Crystal  Space group  System  Method  Result
Ni3NbCa2As4  C222, #21  P replacing As (site 3 of 3), substitution level 1/12  TM  electronic density of states near the Fermi level (within about 0.4 eV) 0.492 states/eV per atom
B2 CoSi  -  -  WC  electronic density of states near the Fermi level (within about 0.4 eV) 0.698 states/eV per atom; spin polarisation of the electronic states near the Fermi level -36.33 %; maximum spin magnetic moment on a single atom 0.490 μ_B